Computed values

We ran r2SCAN on a Ga atom (bonded to 4 O; 3.73 Å from the defect) at an O vacancy holding one H (charge +1; as H on metal; the missing O was bonded to 2 In, 1 Ga and 1 Zn; nearest metals Ga at 1.7 Å, In at 2.4 Å, Zn at 2.6 Å, In at 2.8 Å and Zn at 3.2 Å) in glassy InGaZnO₄ (remark: not checked against measurements; a learned potential made the glass; without the cell's charged background, about 0.2 eV higher per unit of positive charge; with the core hole its sign may differ) and found that its Ga 1s binding energy shift in the initial-state approximation, relative to the Ga mean in the pristine film is -0.26 eV and its initial-state chemical shift of the Ga 1s XPS binding energy from the same atom's defect-free value is 0.00 eV.